Computed values

Compound; Space group; System; Method; Remark; Result; experiment
HfZrN2; P4/mmm; (001) surface; r2SCAN; -; specific surface energy 1.6 J/m2; -
Bi2 Sr1 Te4; R-3m, no. 166; -; AMSET without the carriers' screening of phonons (r²SCAN's bands fitted to HSE06's, with spin-orbit coupling); -; "μp at 600 K from AMSET 27 cm2/V·s; peak thermoelectric power factor (PF) for holes calculated with AMSET at 600 K 2.3 μW/(cm K²); AMSET thermopower at 600 K for 10¹⁹ cm⁻³ hole doping 41 μV K⁻¹; dimensionless figure of merit at 600 K, optimized over hole concentration, for an assumed phonon thermal conductivity 0.11; hole drift mobility along the second-best axis at T = 600 K from AMSET 38 cm2/V·s; hole POP scattering rate at 600 K (undoped crystal) 167.9 per ps"; -
Zr2NiCu; P21/m; -; r2SCAN; -; total magnetic moment per atom 0.0 μB per atom; -
Ge1 In1 Te3; P-31m, no. 162; -; rev-vdW-DF2; -; total magnetic moment per atom 0.0 μB per atom; -
Cd1 Mg2 S3; P-3m1, no. 164; -; HSE06; -; "theoretical Eg (direct) 3.45 eV; theoretical Eg (with SOC) 2.72 eV"; -
Al1 Pt1 Sc1(10-12) slab; P6_3/mmc, no. 194; -; r2SCAN; -; specific surface energy 1.4 J/m2; -
epsilon-TiO; -; -; Meep, on r²SCAN; -; "wire-grid polarizer extinction ratio at 248 nm 6.6 dB; wire-grid transmittance T at λ = 248 nm 31 %"; -
B1 P1 Si2; I-42d, no. 122; -; HSE06; -; "HSE06 conduction-band complexity factor 2.5; me* (HSE06, lightest direction) 0.22 m₀; me* (HSE06, heaviest direction) 1.84 m₀; min[E_CB2(k) − E_CB1(k)] for k near the CBM (HSE06) 0.00 eV; assured n-type complexity factor calculated with the HSE06 hybrid functional 1.8; assured DOS mass md* for electrons from HSE06 0.54 m₀"; -
F6 Pd1 Tl1; P-1, no. 2; -; r²SCAN+rVV10; -; volume 14 Å^3/atom; -
GaVO4; C2/m; (110) surface; r²SCAN+U; -; ionization energy 7.2 eV; -
Au5 V1; Cmmm, no. 65; -; r2SCAN; -; K0 147 GPa; -
BaPdGa6; P4/mmm; (211) surface; r2SCAN; -; workfunction 3.6 eV; -
Ag1 Ho1 S2; P4_32_12, no. 96; -; r²SCANh, of the electrons alone, at long wavelengths; -; "birefringence Δn 0.079; refractive index 2.483"; -
Ca4Au5Ge3; Cm; -; r²SCAN+rVV10; -; volume 21 Å^3/atom; -
La2 Ni3 Rh1; R-3m, no. 166; -; r2SCAN; -; "modulus of elasticity in shear 30 GPa; Young's modulus 82 GPa"; -
K2PtC2; P-3m1; -; the Bethe-Salpeter equation for an X-ray absorption spectrum (on r²SCAN's bands); -; BSE absorption cross-section at the first C K-edge peak 2.90 Mb; -
As3 In5 S3; Cm, no. 8; -; r²SCAN+rVV10; -; enthalpy of formation -0.5 eV atom⁻¹; -
lithium niobate-type MgTiO3; -; -; DD-r²SCANH; -; theoretical band gap 5.8 eV; MgTiO3 (R-3): band gap = 3.7 eV (298 K)
Hf1 N2 Zr3(013) slab; Amm2, no. 38; -; r2SCAN; -; specific surface energy 2.0 J/m2; -
Au1 Ti3; Cmcm, no. 63; -; r2SCAN; -; "density 8.34 g/cm³; formation energy with respect to competing phases 100 meV/atom; cohesive energy Ec 4.66 eV atom⁻¹; electronic density of states at the Fermi level N(EF) 0.68 per eV per atom"; -
O4 Y2; C2/m, no. 12; temperature: 300; HSE06; -; κL,c (300 K, BTE, HSE06) 15.25 W/m·K; -
monoclinic GeAs; C2/m; -; r²SCAN+rVV10; -; "density 5.19 g/cm³; formation energy with respect to competing phases -12 meV/atom; cohesive energy Ec 3.62 eV atom⁻¹"; density = 5.37 g/cm³ (SiAs type, directly measured density)
Y2SeCl2; R-3m; -; r²SCAN+D4, harmonic; -; "frequency of the lowest-lying optic mode at the Brillouin-zone centre (r²SCAN, imaginary taken as negative) 98 cm^-1; highest optical phonon frequency at the Gamma point calculated with r2SCAN without LO/TO splitting 251 cm^-1; r2SCAN frequency of the softest cell-doubling mode (imaginary shown as negative) -20 cm^-1; upper limit of the r2SCAN phonon spectrum 260 cm^-1"; -
Cd1 Mg1 Se1 Te1(11-20) slab; R3m, no. 160; -; r²SCAN+rVV10; -; ionization energy 5.7 eV; -
NiAs-type VP; P63/mmc; (10-12) surface; r2SCAN; -; workfunction 4.5 eV; -
Cr1 Cs1 F6 Ni1; Imma, no. 74; -; Boltzmann equation in the hybrid HSE06; without scattering by spins; "κL anisotropy (max/min) at 300 K from the HSE06 phonon BTE 1.28; smallest eigenvalue of κ_lat (HSE06, phonon BTE, T = 300 K) 1.29 W/m·K; average lattice thermal conductivity at 300 K from the Boltzmann transport equation (HSE06) 1.50 W/m·K"; -
BiScTeO6; P-31c; -; derived from AMSET without the carriers' screening of phonons (r²SCAN's bands fitted to HSE06's, with spin-orbit coupling), and from the phonons' Boltzmann equation (r²SCAN+rVV10); -; peak n-type ZT at 300 K with the calculated lattice thermal conductivity 0.0094; -
rutile-type RuO2; -; -; PBEsol; -; enthalpy of formation -1.1 eV atom⁻¹; formation enthalpy = -305 kJ/mol (tetragonal, 298 K)
Sc1 Te1; P6_3/mmc, no. 194; -; r2SCAN; -; "modulus of elasticity in shear 34 GPa; Young's modulus 88 GPa"; -
Ba11 C2 N10; Pnn2, no. 34; temperature: 900, bands: hse06, carriers: holes, doping: 19; perturbation theory (r²SCAN); -; electronic contribution to the dielectric constant as entered in AMSET 6.2; -
Zr5In4; P63/mcm; -; PBEsol; -; enthalpy of formation -0.3 eV atom⁻¹; -
In3 Sb1 Se2(110) slab; I4/mmm, no. 139; -; r²SCAN+rVV10; -; specific surface energy 0.4 J/m2; -